formula & space group & system & method & average Fermi velocity [10⁵ m/s] & energy difference ΔE with respect to the unstrained lattice [meV atom⁻¹] & average in-plane stress (tensile positive) [GPa] \\
\hline
SnTi$_3$ & Pm-3m & +0.8% biaxial strain parallel to (001) & LDA & 1.974 & 0.031 & 0.078 \\